First-principles data

| crystal | space group | system | theory | result |
|---|---|---|---|---|
| cadmium pyrovanadate | Fd-3m | - | DFT (r2SCAN) | shear modulus of elasticity 98 GPa; E-modulus 252 GPa |
| CeZn5 | P6/mmm | - | r²SCAN+rVV10 | area fraction of {0001} facets in the Wulff shape 5.7 % |
| Mg2CdO3 | P-3m1 | - | DFT (r2SCAN) | self-trapped hole (STH) level above Ev 1.25 eV; hole self-trapping energy 0.39 eV; depth of the self-trapped hole level on O 1.25 eV |
| PbSn3 | P-4m2 | - | r²SCAN+rVV10 | theoretical density 6.43 g/cm3; energy above the convex hull of competing phases 86 meV/atom; E_coh 3.29 eV per atom; N(EF) 0.09 per eV per atom |
| Pb3TiO5 | P2_1 | Se interstitial defect (Se(i)) | the study of a defect (r²SCAN, against HSE06's band edges) | energy of formation of the defect with the Fermi energy at the gap centre, in the growth limit that favours it 1.94 eV; ΔEf of the interstitial (EF at mid-gap, μ of the pure element) 1.61 eV |
| Ag2InBS4 | I-4 | - | hybrid DFT (HSE06) | computed minimum vertical gap between the valence and conduction bands 2.41 eV; computed band gap with SOC 2.15 eV; theoretical density 4.80 g/cm3; energy above the convex hull of competing phases 32 meV/atom |
| BaSrHf2O6 | Fm-3m | - | DFT (r2SCAN) | shear modulus of elasticity 108 GPa; E-modulus 269 GPa |
| TiV2O4(2 1 0) surface | Fd-3m | - | r²SCAN+U+rVV10 | specific surface energy 1.95 J m-2 |